Simulation summary

strontium titanium molybdenum oxide (Sr<sub>6</sub>Ti<sub>3</sub>MoO<sub>14</sub>) [Pmm2]; r2SCAN+U; B<sub>0</sub> 155 GPa
lithium thallium neptunium selenide (LiTl<sub>2</sub>NpSe<sub>4</sub>) [P2/m]; r2SCAN+rVV10; VB1–VB2 splitting in the spin channel of the VBM 0.00 eV
Zr-Ti compound ZrTi<sub>2</sub> [Cmcm]; DFT (r2SCAN); B<sub>0</sub> 90 GPa
iron gallium carbide (Fe<sub>6</sub>Ga<sub>2</sub>C) [P4/mmm]; DFT (r2SCAN); electric field gradient V<sub>zz</sub> at Ga 1.88 ×10²¹ V/m²; asymmetry parameter of the electric field gradient at Ga 0.00; abs(C<sub>Q</sub>) for Ga 7.77 MHz; highest nuclear quadrupole resonance frequency of gallium 3.89 MHz; electric field gradient V<sub>zz</sub> at C -0.42 ×10²¹ V/m²; asymmetry parameter of the electric field gradient at C 0.00